corundum (Al2O3), vanadium-on-Al substitution, charge +1, spin 1/2, about C1 symmetry, nucleus: Al with 6 O at 1.84 to 1.98 Å, 3.55 Å from the atom with the most spin / PBEsol on HSE06 geometries (remark: the isotropic part lacks core polarization) / isotropic hyperfine parameter a for ²⁷Al 12.2 MHz / ²⁷Al anisotropic hyperfine constant b (A∥ = a + 2b) 1.22 MHz
wurtzite AlN, Ti_Al, charge 0, spin 1/2, about Cs symmetry, nucleus: Al with 4 N at 1.86 to 1.90 Å, 3.17 Å from the atom with the most spin, mean of 2 alike / DD-PBE0 on HSE06 geometries (remark: the isotropic part lacks core polarization) / isotropic hyperfine parameter a for ²⁷Al 13.3 MHz / ²⁷Al anisotropic hyperfine constant b (A∥ = a + 2b) 1.05 MHz